Simulation summary

α-quartz SiO₂, Si monovacancy, charge 0 by DFT (r2SCAN) (remark: such values missed their lab check) -> initial-state O 1s binding-energy shift from the perfect crystal (one atom 1.2 Å from the defect's centre) 0.04 eV, initial-state O 1s binding-energy shift from the perfect crystal (one atom 1.7 Å from the defect's centre) 3.68 eV, initial-state O 1s binding-energy shift from the perfect crystal (one atom 1.8 Å from the defect's centre) 1.65 eV, initial-state O 1s binding-energy shift from the perfect crystal (one atom 1.9 Å from the defect's centre) 1.42 eV, initial-state O 1s binding-energy shift from the perfect crystal (one atom 3.1 Å from the defect's centre) 0.22 eV, initial-state O 1s binding-energy shift from the perfect crystal (one atom 3.2 Å from the defect's centre) -0.02 eV